Calculated properties

Pd8Al7Ir (space group P1, No. 1), close pair
functional: HSE
DOS within ~0.4 eV of E_F: 0.280 states/eV per atom